| Formula | Theory | Remark | Result |
|---|---|---|---|
| P63/mmc Tm(10-10) on P42/mnm MoO2(101) | r2SCAN+rVV10 | - | interfacial work of separation 5.71 J/m²; shortest nearest-neighbor distance across the interface 2.08 Å |
| Ge2Sb2Te5(0001) on a Cu2ZnSiS4(010) substrate | r2SCAN+rVV10 | - | interfacial work of separation 0.293 J/m²; shortest nearest-neighbor distance across the interface 3.50 Å; interface dipole -0.0641 eV |
| NaCl(100) on a Rb2PtS2(011) substrate, lattice match 3 | r2SCAN+rVV10 | - | interfacial work of separation 0.262 J/m²; shortest nearest-neighbor distance across the interface 3.04 Å; interface dipole 0.487 eV |
| I4/mmm Sr2TiO4(001) on P4/nmm LaSF(001), fit 3 | r2SCAN+rVV10 | - | interfacial work of separation 0.723 J/m²; shortest nearest-neighbor distance across the interface 2.03 Å; interface dipole -2.19 eV |
| TiN(100) on an OsP2(010) substrate, lattice match 2 | r2SCAN+rVV10 | this method failed a lab check: work of separation | interfacial work of separation 1.52 J/m² |
| P-3m1 Ta2C(01-11) on Fm-3m Al(111) | r2SCAN+rVV10 | - | interfacial work of separation 3.05 J/m²; shortest nearest-neighbor distance across the interface 2.27 Å; ΔΦ (Ta2C relative to Al) 0.452 eV |
| Ba2ZrO4(001) on a MgF2(100) substrate | r2SCAN+rVV10 | - | interfacial work of separation 0.697 J/m²; shortest nearest-neighbor distance across the interface 1.97 Å; interface dipole -2.77 eV |
| Zr3O(0001) on a Hf(0001) substrate | r2SCAN+rVV10 | - | interfacial work of separation 4.40 J/m²; shortest nearest-neighbor distance across the interface 3.13 Å; ΔΦ (Zr3O relative to Hf) -0.194 eV |
| Sr3Ti2O7(001) on a CaTiO3(010) substrate | r2SCAN+rVV10 | - | interfacial work of separation 2.76 J/m²; shortest nearest-neighbor distance across the interface 1.99 Å; interface dipole -3.02 eV |
| Fm-3m Rh(100) on R-3m RbLaO2(10-14) | r2SCAN+rVV10 | this method failed a lab check: work of separation | interfacial work of separation 1.22 J/m² |
| GaSb(110) on a ZnPtF6(01-12) substrate | r2SCAN+rVV10 | - | interfacial work of separation 0.417 J/m²; shortest nearest-neighbor distance across the interface 1.81 Å; interface dipole -2.37 eV |
| Im-3m Li(100) on I4/mcm Mo2B(001) | r2SCAN+rVV10 | - | interfacial work of separation 2.25 J/m²; shortest nearest-neighbor distance across the interface 2.34 Å; ΔΦ (Li relative to Mo2B) -2.11 eV |
| Ag(110) on a BaCu2S2(100) substrate, lattice match 3 | r2SCAN+rVV10 | this method failed a lab check: work of separation | interfacial work of separation 1.71 J/m² |
| P63/mmc Ti(10-10) on Pnma SrCaGe(001), fit 3 | r2SCAN+rVV10 | this method failed a lab check: work of separation | interfacial work of separation 1.82 J/m² |
| CdTe(110) on a CuInS2(110) substrate, lattice match 2 | r2SCAN+rVV10 | - | interfacial work of separation 0.366 J/m²; shortest nearest-neighbor distance across the interface 2.61 Å; interface dipole -0.323 eV |
| I41/amd Sn(110) on P63/mmc Ru(10-10), fit 3 | r2SCAN+rVV10 | - | interfacial work of separation 3.42 J/m²; shortest nearest-neighbor distance across the interface 2.61 Å; ΔΦ (Sn relative to Ru) -0.352 eV |
| Mo5Si3(100) on a W5Si3(100) substrate, lattice match 3 | r2SCAN+rVV10 | - | interfacial work of separation 5.72 J/m²; shortest nearest-neighbor distance across the interface 2.51 Å; ΔΦ (Mo5Si3 relative to W5Si3) -0.258 eV |
| trigonal La2O3(0001) on a Ca2SnO4(010) substrate | r2SCAN+rVV10 | - | interfacial work of separation 1.56 J/m²; shortest nearest-neighbor distance across the interface 2.05 Å; interface dipole -1.00 eV |
| Al(100) on a RuS2(100) substrate | r2SCAN+rVV10 | this method failed a lab check: work of separation | interfacial work of separation 1.95 J/m² |
| YPtSb(100) on a LiH(100) substrate | r2SCAN+rVV10 | - | interfacial work of separation 1.06 J/m²; shortest nearest-neighbor distance across the interface 1.68 Å; interface dipole 1.55 eV |
| Im-3m Na(111) on P63/mmc Ti2AlN(0001) | r2SCAN+rVV10 | - | interfacial work of separation 1.45 J/m²; shortest nearest-neighbor distance across the interface 2.97 Å; ΔΦ (Na relative to Ti2AlN) -2.19 eV |
| SiSe2(010) on a CuInSe2(110) substrate, lattice match 2 | r2SCAN+rVV10 | - | interfacial work of separation 0.187 J/m²; shortest nearest-neighbor distance across the interface 3.29 Å; interface dipole -0.423 eV |
| Pr(0001) on a cubic La(111) substrate | r2SCAN+rVV10 | - | interfacial work of separation 1.97 J/m²; shortest nearest-neighbor distance across the interface 3.68 Å; ΔΦ (Pr relative to La) -0.0443 eV |
| Au(110) on a Bi2Se3(0001) substrate | r2SCAN+rVV10 | this method failed a lab check: work of separation | interfacial work of separation 0.806 J/m² |
| CuSbS2(001) on a GaP(100) substrate | r2SCAN+rVV10 | - | interfacial work of separation 0.907 J/m²; shortest nearest-neighbor distance across the interface 2.21 Å; interface dipole -0.0851 eV |
| SrZn2P2(0001) on a CaO(100) substrate | r2SCAN+rVV10 | - | interfacial work of separation 0.969 J/m²; shortest nearest-neighbor distance across the interface 2.09 Å; interface dipole 2.06 eV |
| Th(100) on a BAs(110) substrate | r2SCAN+rVV10 | this method failed a lab check: work of separation | interfacial work of separation 2.35 J/m² |
| TaO2(110) on a TaS3(10-1) substrate | r2SCAN+rVV10 | - | interfacial work of separation 0.545 J/m²; shortest nearest-neighbor distance across the interface 2.37 Å; ΔΦ (TaO2 relative to TaS3) -0.598 eV |
| MgSe(100) on an YN(100) substrate | r2SCAN+rVV10 | - | interfacial work of separation 0.616 J/m²; shortest nearest-neighbor distance across the interface 2.11 Å; interface dipole 0.798 eV |
| HfB2(10-11) on a CuAl(11-2) substrate | r2SCAN+rVV10 | - | interfacial work of separation 3.14 J/m²; shortest nearest-neighbor distance across the interface 2.04 Å; ΔΦ (HfB2 relative to CuAl) -0.135 eV |
| BaSrTi2O6(100) [perovskite (110)] on a LiZnP(110) substrate | r2SCAN+rVV10 | - | interfacial work of separation 1.18 J/m²; shortest nearest-neighbor distance across the interface 1.92 Å; interface dipole -0.939 eV |
| I4/mmm Ba2PbO4(001) on P42/mnm TiO2(100), fit 2 | r2SCAN+rVV10 | - | interfacial work of separation 0.422 J/m²; shortest nearest-neighbor distance across the interface 2.97 Å; interface dipole -1.35 eV |